crystal	space group	functional	remark	ΔEf [eV per atom]
Sc4AgNi2Hg	R-3m	DFT-LDA	doubtful: it includes the strain energy of another functional's geometry	-0.41
Ga₂Co₃IrMn₂	P-4m2	DFT (PBEsol)	-	-0.24
Ga₂Pt₂ScIn	P-3m1	DFT-LDA	doubtful: it includes the strain energy of another functional's geometry	-0.74
K3SbBr6	Fm-3m	DFT (PBEsol)	-	-1.36